formula	symmetry	functional	density of states within about 0.4 eV of the Fermi level [states/eV per atom]
Zr8CN2	#12	SOGGA	0.693
RuPdGa2	Fm-3m	r²SCAN+rVV10	0.414